First-principles data

When sulvanite-type copper tantalum telluride is calculated with r²SCAN, the crystal density is 6.91 g/cm³, the energy relative to competing phases is -91 meV/atom and the cohesive energy E_c is 3.92 eV/atom.
When AgAu6Sc7O14(2-310) (P-1, no. 2) is calculated with r²SCAN, the γ_surf is 0.8 J/m2.
When CsMgSiTe3 (P21/c, no. 14) is calculated with HSE06, the calculated energy gap is 2.8 eV.
We ran r²SCAN on CaIr2As2 (P3221, no. 154) (elements: metals) and found that its formation energy E_f of the most favorable swap defect between two different elements is 2.41 eV.
We ran r²SCAN on α-quartz silicon(IV) oxide (P3121, no. 152) and found that its self-trapping energy for holes is 0.68 eV and its STH level depth is 2.07 eV.
We ran HSE06 without dispersion (on r2SCAN+rVV10's structures) on BiReO5 (P-1) (scheme: MBD-FI, parts: layers) and found that its E_exf (HSE06, no dispersion) is -0.9 meV Å⁻².
When Ho2Pt(010) (Pnma, no. 62) is calculated with PBEsol, the work function is 3.3 eV.
We ran DD-r2SCANH with spin-orbit coupling on KMgAs (P4/nmm) and found that its calculated energy gap is 2.5 eV.